Calculated properties

| formula | system | theory | remark | stable charge state throughout the Si band gap [e] |
|---|---|---|---|---|
| regular Si atom (as a self-trapping site) near the interface of HfO2/nitrided SiO2 on Si(001) | 2.9 Å into the a-SiO2 layer from interface 3, its second interface with HfO2, bonded to 4 O | DFT-r2SCAN | one site in one model; shallow levels aren't counted | 0.00 |